Simulation summary

compound; case; theory; remark; activation barrier relative to the adsorbed reactant [eV]; Ea,app (from the gas-phase reactant) [eV]
reaction Ru(tmm)(CO)3* → Ru(CO)3* + tmm* on Ru(0001) precovered with 5.0 O per nm²; 1.59 nm² cell, tmm: trimethylenemethane; rev-vdW-DF2; "this method missed its lab check on clean surfaces' barriers; DFT didn't follow the whole path"; 0.59; -1.99